{"compound": "AlGaPd2", "space_group": "P2_1", "system": "(100) surface plane", "method": "RPBE", "RPBE ΔE_ads(*H) [eV]": 0.15, "DFT-RPBE CO adsorption energy [eV]": -0.68, "DFT-RPBE adsorption energy of atomic hydrogen minus that of CO [eV]": 0.83}
{"compound": "AuAgZr", "space_group": "Cmcm", "system": "(001) surface plane", "method": "RPBE", "RPBE ΔE_ads(*H) [eV]": -0.04}
{"compound": "TiHfN2", "space_group": "Pmmn", "system": "(010) surface plane", "method": "RPBE", "RPBE ΔE_ads(*H) [eV]": -0.15}
{"compound": "InZnCdCu3", "space_group": "P6_3mc", "system": "(10-10) surface plane", "method": "RPBE", "RPBE ΔE_ads(*H) [eV]": 0.00, "DFT-RPBE CH3 adsorption energy [eV]": 1.12, "DFT-RPBE adsorption energy of atomic hydrogen minus that of CH3 [eV]": -1.12}
{"compound": "Pd3Hf", "space_group": "Pm-3m", "system": "(111) surface plane", "method": "RPBE", "RPBE ΔE_ads(*H) [eV]": -0.48}
{"compound": "Ga2Nb", "space_group": "Pnma", "system": "(013) surface plane", "method": "RPBE", "RPBE ΔE_ads(*H) [eV]": -0.49, "RPBE ΔE_ads(*N) [eV]": -0.71, "RPBE adsorption energy of H relative to that of N [eV]": 0.22}
{"compound": "Ir4In3GaB2", "space_group": "C2", "system": "(010) surface", "method": "RPBE", "RPBE ΔE_ads(*H) [eV]": -0.16, "RPBE ΔE_ads(*S) [eV]": -0.92, "RPBE adsorption energy of H relative to that of S [eV]": 0.76}
{"compound": "WMo7N12", "space_group": "Cm", "system": "(001) surface", "method": "RPBE", "RPBE ΔE_ads(*H) [eV]": -1.73}
{"compound": "PtLaGeSi2", "space_group": "I4mm", "system": "(100) surface plane", "method": "RPBE", "RPBE ΔE_ads(*H) [eV]": 0.04, "DFT-RPBE CH3 adsorption energy [eV]": 0.76, "DFT-RPBE adsorption energy of atomic hydrogen minus that of CH3 [eV]": -0.73}
{"compound": "GaPtRh3Mg4", "space_group": "Amm2", "system": "(001) surface plane", "method": "RPBE", "RPBE ΔE_ads(*H) [eV]": -0.25, "DFT-RPBE CO adsorption energy [eV]": -0.48, "DFT-RPBE adsorption energy of atomic hydrogen minus that of CO [eV]": 0.22}
{"compound": "diruthenium phosphide", "space_group": "Pnma", "system": "(210) surface plane", "method": "RPBE", "RPBE ΔE_ads(*H) [eV]": -0.52, "RPBE ΔE_ads(*S) [eV]": -1.91, "RPBE adsorption energy of H relative to that of S [eV]": 1.39}
{"compound": "Ir3SrB2", "space_group": "P6/mmm", "system": "(10-11) surface plane", "method": "RPBE", "RPBE ΔE_ads(*H) [eV]": -0.62}
{"compound": "Np2Cu4As5", "space_group": "I4/mmm", "system": "(001) surface", "method": "RPBE", "RPBE ΔE_ads(*H) [eV]": -0.44, "DFT-RPBE CO adsorption energy [eV]": -0.67, "DFT-RPBE adsorption energy of atomic hydrogen minus that of CO [eV]": 0.22}